We ran transition-state theory on r2SCAN+rVV10 on the reaction O-H* + O-Mg(EtCp)* → (O)2Mg* + EtCpH (later ligand exchange; following O-H* + Mg(EtCp)2 → O-Mg(EtCp)* + EtCpH; the grafted Mg is bonded to one O and one OH of the surface) on OH-terminated amorphous SiO2 (4.1 OH nm⁻²) (periodic cell with a 1.45 nm² cross section) (remark: this method missed its lab check on barriers; one patch of a glass that a learned potential made; the products lie above the transition state) and found that its decimal logarithm of the barrier-crossing rate constant in s⁻¹ from the initial state at 100 °C is 6.2, its decimal logarithm of the barrier-crossing rate constant in s⁻¹ from the initial state at 200 °C is 7.6, its decimal logarithm of the barrier-crossing rate constant in s⁻¹ from the initial state at 300 °C is 8.5 and its decimal logarithm of the barrier-crossing rate constant in s⁻¹ from the initial state at 400 °C is 9.1.